Simulation summary

bare NiAl(110), surface Al atom (bonded to 6 Ni and 2 Al, and to F of the adsorbate; 0.1 Å above the adsorbate-free surface's top heavy atom) beside reacted CF2 (split into CF (on Al and Ni) and F (on Al)), coverage 1.08 per nm²
functional: r²SCAN+rVV10
remark: other products may be lower
distance from Al to its nearest bonded Ni neighbour: 2.48 Å
longest Al-Ni bond distance: 2.66 Å
minimum bond distance r_min(Al–Al): 2.76 Å
longest Al-Al bond distance: 2.80 Å
substrate–adsorbate bond distance d(Al–F): 1.89 Å